[PBEsol+DMFT] (101̄0) trigonal Hf₂VN₃ surface [P3̄m1, no. 164], thickness t = 8.1 Å: max. long-lived d moment (PM state) = 1.023 Bohr magnetons, highest instantaneous on-site magnetic moment of the d electrons = 2.028 Bohr magnetons, ratio of the quasiparticle effective mass to the band mass = 1.342
[HSE06 hybrid DFT] rhombohedral CdZn₆Te₇ [R3m, no. 160], neutral tellurium-site vacancy (VTe) (site 4 of 7), simulation box of 42 atoms: mean outward displacement of first-shell atoms from the defect site = -0.045 Å, maximum displacement of a host atom from its unrelaxed position = 1.196 Å
[r2SCAN meta-GGA] monoclinic ordered ScZrSe₂.₅S₀.₅ [Pm, no. 6]: near-Fermi-level density of states (DOS, window half-width ≈ 0.4 eV) = 0.278 states/eV per atom, Voigt–Reuss–Hill shear modulus = 36.64 GPa, polycrystalline Young's modulus (Hill) = 87.48 GPa, mixing enthalpy with respect to P6̄c2 ScZrSe₃ and P6̄c2 ScZrS₃ = 2.808 meV per atom, polycrystalline Poisson's ratio ν (Hill average) = 0.194, longitudinal wave velocity of the polycrystalline aggregate = 4.461 km s⁻¹
[r2SCAN+D3(BJ)+SOC] (110) monoclinic SrAsH surface [P2₁/m, no. 11], thickness t = 12.6 Å (remark: doubtful: it includes the strain energy of another functional's geometry): surface formation energy = 0.48 J/m²
[PET-MAD-S 1.6+D3(BJ) (machine-learned potential)] In8PAs6Sb [Pmm2], neutral In vacancy (next to 2 As, 1 P and 1 Sb), 32-atom cell, from the pure elements: defect formation enthalpy ΔHf = 2.77 eV
[HSE06 hybrid DFT] tetragonal VRu₄Ge₃ [I4/mmm, no. 139] (remark: doubtful): spin polarization near the Fermi level = -8.36 %
[HSE06 hybrid DFT] orthorhombic ordered PbS₀.₇₅Se₀.₂₅ [Cmmm, no. 65], neutral selenium-site vacancy (VSe), 32-atom supercell, referenced to the pure elements (remark: doubtful: it includes the strain energy of another functional's geometry): defect formation enthalpy ΔHf = 2.43 eV
[GW (G0W0@r2SCAN)] rorisite (CaFCl) [P4/nmm], neutral F vacancy, under +1.2% of biaxial strain in the (001) plane, 24-atom cell: calculated largest energy gap near the Fermi level = 4.768 eV, calculated electronic gap between occupied and empty levels = 2.755 eV
[DFT (PBEsol)] Sn4AsTe2S [P2/m], neutral Sn vacancy (next to 1 As, 2 S and 3 Te), 32-atom cell: near-Fermi-level density of states (DOS, window half-width ≈ 0.4 eV) = 0.439 states/eV per atom
[HSE03] (112̄0) rhombohedral ordered Mg₀.₂Cd₀.₄Zn₀.₄Se surface [R3m, no. 160], thickness t = 8.3 Å: CBM depth below vacuum = 3.81 eV
[DFT (PBEsol)] cubic LiTiFePt [F4̄3m, no. 216]: mean atomic volume = 12.9 Å³ per atom
[RS-DDH] alpha-V₂O₅, hydrogen incorporated on the oxygen sublattice (H_O) (1-fold site), 1 out of 20: calculated largest energy gap near the Fermi level = 1.798 eV, calculated electronic gap between occupied and empty levels = 1.078 eV, M_tot per cell = 1 Bohr magnetons, max. atomic spin moment ms = 0.464 Bohr magnetons [experiment: undoped V2O5 (Pmmn): band gap = 2.34 eV]
[DFT (PBEsol)] MgOsO₄, (010)-oriented slab, thickness ≈ 13 Å, indexed as {110} in the underlying tetragonal cell, Se substituted for the outermost O: near-Fermi-level density of states (DOS, window half-width ≈ 0.2 eV) = 0.492 states/eV per atom, spin polarization near the Fermi level = 28.31 %
[DFT-LDA] tetragonal Mg₄Ag₅Bi [P4/mmm, no. 123] (remark: doubtful): near-Fermi-level density of states (DOS, window half-width ≈ 0.4 eV) = 0.281 states/eV per atom
[PBEsol+SOC] NdScGe [I4/mmm], (001) surface, 7.9 Å film: surface formation energy = 0.70 J/m²
[HSE06 hybrid DFT] (110) tetragonal MnCo₂Ga₃ surface [P4/mmm, no. 123], thickness t = 7.8 Å: calculated energy gap = 0.00 eV
[r2SCAN meta-GGA] (110) orthorhombic SnGe₂Se₂Te surface [Cmc2₁, no. 36], thickness t = 17.1 Å: ionization potential (IP) = 4.57 eV
[TM] tetragonal TiTaRu₆ [P4/mmm, no. 123], palladium incorporated on the ruthenium sublattice (PdRu) (next to 8 Ru and 4 Ti), 1 out of 24 (remark: doubtful: it includes the strain energy of another functional's geometry): substitution energy E_sub = -0.12 eV
[r2SCAN meta-GGA] (100) tetragonal W₆Mo surface [I4/mmm, no. 139], thickness t = 4.7 Å (remark: doubtful: the cells may differ in a second way, such as a distortion that only some of them made, so their differences needn't come from the stated change): surface formation energy = 4.28 J/m²
[optPBE-vdW] monoclinic Hf₂ZrTi₃N₆ [Cm, no. 8], bismuth incorporated on the titanium sublattice (BiTi) (site 3 of 3), 16.7% Bi doping: near-Fermi-level density of states (DOS, window half-width ≈ 0.4 eV) = 0.392 states/eV per atom
[DFT (PBEsol)] (101) tetragonal HfCoGe₂ surface [P4/nmm, no. 129], thickness t = 10.4 Å: surface formation energy = 1.81 J/m²
[PBEsol+DMFT] orthorhombic MnPt₃Cu [Cmcm, no. 63] (remark: not the ground state): max. long-lived d moment (PM state) = 3.865 Bohr magnetons, highest instantaneous on-site magnetic moment of the d electrons = 3.984 Bohr magnetons
[r2SCAN+SOC] TiPtAu [I4mm]: calculated energy gap = 0.00 eV
[DFT-LDA] tetragonal MoPd₆Zn [P4/mmm, no. 123], neutral zinc on the molybdenum site (ZnMo), simulation box of 32 atoms: near-Fermi-level density of states (DOS, window half-width ≈ 0.4 eV) = 0.712 states/eV per atom